Boltzmann equation in the hybrid HSE06 gives TlBaLaSi3O9 (Cc) a fractional contribution of the wave-like channel to κ_ph at T = 300 K (BTE, HSE06 force constants) of 35.04 %, an anisotropy factor κ_lat(max)/κ_lat(min) at T = 300 K from the BTE with the HSE06 hybrid functional of 1.36, a lattice thermal conductivity along the least conductive direction at 300 K (BTE, HSE06) of 0.67 W m-1 K-1, a mean fractional phonon linewidth ⟨Γ/ω⟩ at T = 300 K from HSE06 of 3.8 % and a HSE06-BTE ⟨κ_l⟩ at 300 K of 0.75 W m-1 K-1.

Boltzmann equation in the hybrid HSE06 predicts that LaO₉Ta₃ (No. 62) has a fractional contribution of the wave-like channel to κ_ph at T = 300 K (BTE, HSE06 force constants) of 24.00 % and a mean relative phonon linewidth at 300 K (BTE, HSE06) of 2.70 %.